Calculated properties

* CeRuSiH (P4/nmm), (101) surface, 10.7 Å film: PBEsol calculated band gap 0.0 eV [lab value: bulk CeRuSiH (P4/nmm): band gap = 0 eV (a metal, no gap)]
* Ni7Li3Cu2 (Pmm2): WC calculated band gap 0.0 eV